vdW-DF2 run on HgCd₂ZnO₄ [P3m1], (112̄0) surface plane, 6.9-Å-thick slab finished: E_vac − E_VBM = 5.93 eV